Computed values

- CsKCl2 (space group P4/mmm): PBE+D3+SOC formation energy referenced to the Fm-3m phases of KCl and CsCl 39.03 meV/atom